trigonal Ta₂WMoS₈ [P3m1], neutral antisite Mo on the Ta sublattice (MoTa) (site 1 of 2), 48-atom cell, chemical potentials of the pure elements / r2SCAN+D3(BJ) / ΔEf: 0.55 eV
Zr2TiIn [P4/mmm], neutral Ti vacancy, 32-atom cell, from the pure elements / DFT (PBEsol) / ΔEf: 1.69 eV